DFT results

HSE06 on r²SCAN geometries run on melt-quenched amorphous InGaZnO4 (quench rate 3 K/ps), O atom (bonded to 1 In, 1 Ga and 2 Zn; 2.57 Å from the defect) at interstitial H (charge -1; as H on metal; nearest metals Zn at 1.8 Å, Zn at 2.0 Å, Ga at 2.0 Å, Ga at 2.8 Å and Zn at 3.1 Å) (remark: such values missed their lab check; a learned potential made the glass; usually not the lowest form at this charge) finished: C_Q (e²qQ/h) of ¹⁷O = -1.87 MHz